HSE06-D3//r²SCAN+rVV10 run on Hf(OMe)4 adsorbed on dried amorphous SiO2, with strained, exposed Si and 1.4 free OH per nm², coverage 0.69 per nm², reacted: split into HfC3H9O3 (on O and Si) and CH3O (on Si), 1 Hf-O bond opened (remark: the same calculation in r2SCAN+rVV10 missed its lab check; one small patch, and a learned potential made the glass; counts from the monomer, though the vapour can be largely dimers; the surface is metastable, as it has a lower form; other products may be lower) finished: energy of reactive adsorption from the gas phase, negative for exothermic adsorption = -5.50 eV
rev-vdW-DF2//r²SCAN+rVV10 run on SO2 adsorbed on Cl-terminated Si(100)-(2×1) with one Cl per dimer atom, coverage 0.85 per nm², reacted: 1 of its O on 1 Si, its S on 1 Si, inserted into a surface bond, and in the surface 1 Si-Si bond opened (remark: not checked against measurements; other products may be lower) finished: energy of reactive adsorption from the gas phase, negative for exothermic adsorption = -0.14 eV